Simulation summary

Nb5Se8 [C2/m] was studied in DFT (r2SCAN), where its nearest neighbours (Nb–Se) equals 2.54 Å.
Sr4ZnGa [P-1] was studied in DFT (r2SCAN), where its nearest neighbours (Zn–Zn) equals 2.62 Å and its nearest neighbours (Sr–Ga) equals 3.23 Å.
Within DFT (r2SCAN), PrAuGe [P63mc] is found to have a nearest neighbours (Au–Ge) of 2.59 Å and a nearest neighbours (Pr–Ge) of 3.16 Å.
Au5InZr6 [No. 71] was studied in DFT (r2SCAN), where its nearest neighbours (Zr–Au) equals 2.95 Å and its nearest neighbours (Au–In) equals 3.04 Å.